Calculated properties

compound & symmetry & system & theory & remark & result \\
\hline
SrRu2SiP & I4mm & - & DFT-PBEsol & without LO-TO splitting & maximum zone-center phonon frequency (no LO-TO splitting) 387 cm^-1 \\
NiAs-type CuSn & - & - & HSEsol & - & calculated band-gap energy 0.00 eV \\
Sc2FeAg & P4/mmm & (110) surface, 4.4 Å film & DFT-r2SCAN & doubtful & mean nearest-neighbour distance 2.445 Å; slab thickness between the outermost nuclei 2.571 Å; minimum nearest-neighbour distance 2.299 Å \\
Hf$_3$S$_2$Se$_2$Te$_2$ & No. 5 & - & GLLB-SC & - & directionally averaged hole effective mass (harmonic mean) 0.303 m0 \\
ZrTi2TaN4 & P2/m & V substituting for Ta, 1 in 4 & DFT-PBEsol & doubtful & total spin magnetic moment of the cell 0.000 μ_B \\
Pb3S2Te & C2/c & (010) surface, 13.0 Å film & DFT (LDA) & - & valence band maximum below the vacuum level 4.93 eV \\
Nb$_5$Ge & No. 65 & - & DFT-r2SCAN & - & atomic volume 17.4 A^3/atom \\
Ca3InGa & Cmcm & - & MACE-MPA-0 (machine-learned potential) & - & bulk modulus 26 GPa \\
(10$\bar{1}$1) D019 Ir$_3$W surface & - & 9.7 Å thin film & DFT-PBEsol & - & calculated band-gap energy 0.00 eV \\
PtCo$_2$Y$_5$ & No. 69 & Zn$_\text{Co}$, 1 in every 8 substituted & DFT-PBEsol & - & unit cell dimension a 9.886 Å; cell parameter along the b axis 10.17 Å; c-axis length 14.15 Å; mean nearest-neighbor distance d$_{NN}$ of the dopant site 2.433 Å; ΔV/V (per-atom volumes) 0.951 % \\
(001) CoSeS surface & No. 198 & 5.6 Å thin film & v2-sregTM & - & electron affinity 4.56 eV \\
AuPd$_5$ & No. 12 & v$_\text{Pd}^{0}$ (site 3 of 3), 36-atom supercell, Au-rich conditions & PET-OMat-S (machine-learned potential) & - & defect formation energy 0.97 eV \\
(100) Cu$_3$Ag$_2$ surface & No. 123 & 9.8 Å thin film & WC & - & density of states within about 0.2 eV of the Fermi energy 0.316 states/eV per atom \\
Ge2AlTaO6 & - & sheet & TASK & - & electron affinity 2.59 eV \\
AgCuIn2Bi2 & F222 & neutral Bi-on-Ag antisite, 36-atom cell, from the pure elements & SevenNet-l3i5 (machine-learned potential) & - & defect formation energy 0.65 eV \\
In$_2$Au & No. 225 & Mg$_\text{Au}$, 1 in every 8 substituted & PET-OMAD-S (machine-learned potential) & - & energy of substitution 1.07 eV \\
(11$\bar{2}$0) ZrTi$_2$CrN$_4$ surface & No. 160 & 7.6 Å thin film & HISS & - & calculated band-gap energy 0.00 eV \\
RhRu & No. 164 & Pt$_\text{Rh}$ (next to 12 Rh), 25% Pt substitution & optB88-vdW & - & density of states within about 0.4 eV of the Fermi energy 1.211 states/eV per atom \\
double perovskite NbGdSr$_2$O$_6$ & - & Y$_\text{Sr}$, 25% Y substitution & DFT-r2SCAN & - & largest on-site spin moment 6.917 μ_B \\
Ni$_4$PdSc & No. 216 & - & optPBE-vdW & - & density of states within about 0.4 eV of the Fermi energy 1.349 states/eV per atom \\
(010) NiHf$_2$Ge$_2$ surface & No. 12 & 7.8 Å thin film & SG4 & doubtful: it includes the strain energy of another functional's geometry & surface energy per unit area 2.36 J/m2 \\
Al$_4$Cr & - & thin (101)-oriented layer, film thickness ca. 12 Å, Miller indices {215} in the underlying tetragonal lattice, Au substitution at the outermost Al positions & vdW-DF-cx & - & workfunction 4.68 eV \\
Sr6S5Se & C2/m & - & DFT-HSE06 & - & E$_{form}$ -2.30 eV atom⁻¹ \\
PtCoW & No. 44 & - & DFT (LDA) & - & density of states within about 0.2 eV of the Fermi energy 0.797 states/eV per atom; Fermi-surface average of v$_F$ 3.937 10⁵ m/s \\
(001) Cu$_{13}$Ni$_2$ surface & No. 2 & 13.9 Å thin film & vdW-DF2 & doubtful: it includes the strain energy of another functional's geometry & surface energy per unit area 1.59 J/m2 \\
In$_6$Pd$_5$ & No. 12 & Au$_\text{Pd}$ (site 3 of 3), 1 in every 15 substituted & DFT-r2SCAN & - & unit cell dimension a 8.022 Å; cell parameter along the b axis 13.59 Å; c-axis length 4.580 Å; average nearest-neighbor distance at the 14-coordinate dopant site 3.039 Å; ΔV/V (per-atom volumes) 0.684 % \\
CuAu$_5$Ag & No. 44 & - & DFT-HSE06 & - & calculated band-gap energy 0.00 eV \\
AlZr$_3$C$_2$ MAX phase & No. 194 & O$_\text{C}$, 6.25% O substitution & r²SCAN+D3(BJ)-ATM & - & density of states within about 0.4 eV of the Fermi energy 0.274 states/eV per atom \\
ordered TaW$_{0.5}$Mo$_{0.5}$ & No. 99 & - & DFT (LDA) & - & density of states within about 0.2 eV of the Fermi energy 0.597 states/eV per atom; Fermi-surface average of v$_F$ 7.260 10⁵ m/s \\
SrAu2SnSe4 & I222 & - & MVS & - & conduction-band effective mass 0.52 m0 \\
CdSiPAs & I212121 & - & PET-OMat-S+D3(BJ) (machine-learned potential) & - & G$_{VRH}$ 35.72 GPa; Young's modulus (Voigt–Reuss–Hill average) 92.11 GPa; Poisson's ratio (Hill) 0.289; polycrystalline longitudinal sound velocity 5.124 km s⁻¹; speed of sound (shear waves, polycrystal) 2.790 km s⁻¹; Debye temperature Θ$_D$ from the average sound velocity 329.2 K \\
(100) Y$_3$CBi surface & No. 127 & 10.3 Å thin film & v2-sregTM & - & workfunction 2.95 eV \\